Calculated properties

1. bare Mo(110) slab, surface Mo atom (bonded to H and 10 Mo, and to Si of the adsorbate; level with the adsorbate-free surface's top heavy atom; one of 2 alike) beside intact adsorbed SiH3, coverage 0.89 per nm²: r2SCAN ΔSCF on r2SCAN+rVV10 geometries (remark: its lab check passed, but had no case like this; at best metastable, as a reacted form is lower) Mo 3d5/2 BE (vs. EF, one-point calibration to experiment) 227.66 eV, Mo 3d5/2 chemical shift referenced to the substrate's own Mo 3d5/2 line -0.23 eV, initial-state contribution to the substrate-referenced molybdenum 3d5/2 binding-energy shift -0.19 eV, core-hole screening contribution to the Mo 3d5/2 BE shift relative to the substrate signal -0.04 eV